- Ni2Pt in #63: DFT-LDA electronic density of states near the Fermi level (within about 0.4 eV) 1.557 states/eV per atom, degree of spin polarisation around E_F -35.88 %, maximum atom-resolved spin moment 0.613 Bohr magnetons, energy per atom referenced to the I4/mmm atomic arrangement -39.18 meV/atom
- tetragonal PdO in P42/mmc: DFT-LDA (remark: without LO-TO splitting) highest Γ-point phonon frequency 633 cm^-1 [expt.: highest zone-centre phonon 651 cm⁻¹ (B1g, highest of Raman-active modes only, Raman scattering)]
- Ti4CN3 in #166, -1.5% biaxial strain in the (0001) plane: GGA-PBE electronic density of states near the Fermi level (within about 0.2 eV) 0.364 states/eV per atom, strain energy E_s 8.147 meV/atom, average in-plane stress (tensile positive) -8.991 GPa
- Al3FeY2 in #166: LDA (VWN) magnetic moment per atom 0.3 μB per atom
- MgAg2In in Fm-3m, -3% uniaxial strain along [111]: GGA-PBE σ_uniaxial (tensile > 0) -4.336 GPa
- ordered Sc0.8In0.2N in #139, +1% uniaxial strain along [110]: GGA-PBEsol (remark: doubtful: the gap is so narrow that the bands may be crossed or inverted) calculated min. direct gap 0.101 eV
- CoPt2PdSi4 in Pm, -1% biaxial strain in the (100) plane: GGA-PBE electronic density of states near the Fermi level (within about 0.2 eV) 0.289 states/eV per atom, strain energy E_s 2.604 meV/atom, average in-plane stress (tensile positive) -2.898 GPa
- GeSi2N4 in #6, at 3 GPa: GGA-PBE calculated min. direct gap 4.015 eV
- H4NF in P63mc: revPBE+D3(BJ) Voigt–Reuss–Hill shear modulus 4.90 GPa, polycrystalline Young's modulus (Hill) 14.01 GPa, stiffness matrix element C11 41.64 GPa, stiffness matrix element C12 31.59 GPa, stiffness matrix element C13 27.73 GPa
- TiZr3HfN5 in #8: PET-MAD-S 1.6 (machine-learned potential) (remark: without LO-TO splitting) highest Γ-point phonon frequency 535 cm^-1
- AlGaBN3 in #156: r²SCAN+SOC (remark: doubtful: it includes the strain energy of another functional's geometry) E_f -0.9 eV/atom
- ordered Hg0.5Zn0.5S in #8, +0.75% biaxial strain in the (010) plane: r²SCAN strain energy E_s 0.763 meV/atom, average in-plane stress (tensile positive) 0.786 GPa
- MoReS4 in Pm, -1% uniaxial strain along [100]: DFT-LDA electronic density of states near the Fermi level (within about 0.2 eV) 0.510 states/eV per atom
- CuRh2 in #140: GGA-PBEsol magnetic moment per atom 0.5 μB per atom
- GaSc2N3 in #71: GGA-PBEsol atomic volume 11 Å³ per atom
- ordered AlAs0.25Sb0.75 in #156: GGA-PBE E_f -0.2 eV/atom